Formula, Symmetry, Case, Theory, Remark, Result, measured
O1-NiO2, P-3m1, -, HSE06+D3, -, atomic volume 10.1 A^3/atom, -
C10H6Ga2F4N4, C2/m, +1.5% uniaxial deformation along [001], rVV10, -, effective mass of electrons 2.29 m₀, -
PdNiSrSi, P-3m1, -, r²SCAN, -, electronic DOS in a window of about ±0.2 eV centered on the Fermi energy 0.524 states/eV per atom; relative total energy (R3m phase taken as zero) -0.66 meV/atom, -
Ni2Cu2ScLa, P-3m1, -, r²SCAN, -, electronic DOS in a window of about ±0.2 eV centered on the Fermi energy 0.605 states/eV per atom, -
BeTe, F-43m, under biaxial strain of -0.8% in the (111) plane, HLE17, -, calculated energy band gap 3.10 eV, unstrained BeTe (F-43m): band gap = 2.8 eV
GaTi2C, R3m, +2% uniaxial deformation along [1-100], HSE06, -, atomic volume 13.7 A^3/atom, -
ordered Ba0.25Ca0.75O3, C2, -, optB88-vdW, -, calculated energy band gap 2.45 eV, -
Sn3PbO8, Pm, +2% biaxial strain in the (001) plane, SCAN+rVV10, -, calculated minimum direct band gap 0.900 eV, -
NiTaTiGe5, P4/mmm, -, PBEsol+DMFT, -, maximum long-time d-shell magnetic moment in the paramagnetic phase 0.123 μB; largest instantaneous d-shell moment m_inst 1.646 μB; quasiparticle mass enhancement 1.123, -
Zr3Ru3Ge2Si, P-62m, -, v2-sregTM, -, electronic DOS in a window of about ±0.2 eV centered on the Fermi energy 0.457 states/eV per atom, -
PbCoLa, P4/nmm, -, r²SCAN, doubtful, enthalpy of formation -0.37 eV per atom, -
Ga2ZnV, I-4m2, -, GGA-PBEsol, without LO-TO splitting, highest optical phonon frequency at Γ 281 cm-1, -